CuSi2P3 [Imm2] was studied in DFT-r2SCAN, where its bulk modulus K equals 106 GPa.
GaCrO4 [Cmcm] was studied in DFT-HSE06, where its average volume per atom equals 11.2 Å³ per atom.
Nd4Ni4In(010) surface [Immm] (without spin polarization) was studied in DFT-r2SCAN, where its work function φ equals 2.49 eV.
Within DFT-r2SCAN, the (101) surface of Cs2Ba4CuZn4Ge4Si25 [P1] is found to have a γ_surf of 0.84 J/m^2.